Calculated properties

harmonic transition-state theory on optB88-vdW//rev-vdW-DF2 predicts that the reaction Ni(CH2CHCH2)(Cp)* → Ni(cyclo[CCHCHCHCH])(CH2CHCH2)* + H* on Ni/Si-terminated NiSi(111) precovered with 2.6 N(CH3)2 per nm² (1.16 nm² cell) (remark: the same calculation in rev-vdW-DF2 missed its lab check on clean surfaces' barriers; the barrier may be too high, as the path starts above the reactants' lowest state; the layer rearranges into a higher form than its reference, and a lower one may exist; any barrier to entering the layer is left out; may be too fast, as any rise to the separated fragments isn't counted) has a log10 of the reactive sticking probability at 300 °C, assuming no blocking by the layer of -3.3.